The point defect As(Ge) in ZrNiGe [P4/nmm] (substituted fraction x = 1/8) was studied in r2SCAN+SOC, where its density of electronic states g(E) within roughly 0.4 eV on either side of the Fermi level equals 0.518 states/eV per atom.
Within PBE0, α-calcium fluoride is found to have a calculated largest energy gap near the Fermi level of 10.13 eV and a calculated gap between the highest occupied and lowest unoccupied levels of 10.13 eV. When it is measured, the band gap is 12.6 eV.
Within HSE, V5Ru6Si [Cmmm] is found to have a density of electronic states g(E) within roughly 0.4 eV on either side of the Fermi level of 0.743 states/eV per atom.
The point defect Pt(Zr)⁰ in Zr2V3Pt [P63/mmc] (36-atom host supercell) was studied in GGA-PBEsol, where its density of electronic states g(E) within roughly 0.4 eV on either side of the Fermi level equals 1.032 states/eV per atom.
A two-dimensional (2D) nanosheet of Mg2Al2S3Te2 [P-3m1] (1L) was studied in SCAN+rVV10, where its cleavage energy E_cl equals 0.21 J/m^2.
The point defect Va(Sn)⁰ (next to 1 Ag and 6 Au) in Au5Ag3In6Sn2 [Pmm2] (relative to the pure elements, supercell of 32 atoms) was studied in OFR2 (remark: doubtful: it includes the strain energy of another functional's geometry), where its formation energy equals 1.11 eV.
an AgCrTe2(11-20) slab [R-3m] (5.9 Å slab) was studied in r²SCAN, where its average nearest-neighbor distance ⟨d_NN⟩ equals 2.645 angstrom, its slab thickness between the outermost nuclei equals 4.012 angstrom and its shortest nearest-neighbor distance equals 2.564 angstrom.
Within GGA-PBEsol, a Ta2Ir2AlSb(110) slab [I-42d] (10.7 Å slab) is found to have a surface formation energy of 2.39 J/m^2.